formula; space group; case; functional; remark; ΔV/V0 at 25% tensile strain [%]; ΔV/V0 at 27.5% tensile strain [%]; ΔV/V0 at 30% tensile strain [%]; ΔV/V0 at 32.5% tensile strain [%]; ΔV/V0 at 35% tensile strain [%]; ΔV/V0 at 37.5% tensile strain [%]
cobalt disilicide; Fm-3m, #225; CaF2-type, under uniaxial tensile stress along [111]; r²SCAN; "the structure may change to another form before the highest stress; past the first instability in r2SCAN"; 11.8; 13.2; 14.5; 15.6; 16.5; 16.6